Cu at the Σ = 5 (210)[001] symmetric tilt grain boundary in bcc Mo, substituting for Mo, 1.13 solute atoms per nm²
functional: r2SCAN meta-GGA
d_min(Cu-Mo): 2.49 Å
net Bader charge of the Cu solute atom: -0.63 e
expansion normal to the boundary relative to the clean boundary: -0.05 Å